DFT results

r²SCAN+rVV10 gives tetragonal KSr4Ti2Ta6Ru16Sn8 in I4mm, no. 107 a calculated band gap Eg of 0.00 eV.
r2SCAN predicts that GdBS3 in Pna21 has a calculated band gap Eg of 2.24 eV.